Simulation summary

[r2SCAN+D3(BJ)] S4O15I2 [No. 1], Se_I (site 1 of 2), 16.7% Se doping: net μ_spin per cell = 1 Bohr magnetons
[SevenNet-0 (machine-learned potential)] Ti5In4Ga [P4/mmm]: cell volume per atom = 18.4 Å³/atom